Computed values

(109) tetragonal AlZn2 surface (I4/mmm, No. 139), slab: large; BEEF-vdW, on RPBE's structures (remark: relaxed again to a volume 9% larger than its try's); adsorption energy of Cl by BEEF-vdW -1.32 eV; adsorption energy of OH by BEEF-vdW -0.92 eV; adsorption energy of Cl less that of OH by BEEF-vdW -0.39 eV
(100) monoclinic Cd7Mg8AgTe16 surface (Pm, No. 6), slab: large; BEEF-vdW, on RPBE's structures; adsorption energy of Cl by BEEF-vdW -0.73 eV
(112) tetragonal AlMg8Si7As16 surface (P-4, No. 81), slab: large; BEEF-vdW, on RPBE's structures; adsorption energy of Cl by BEEF-vdW -1.16 eV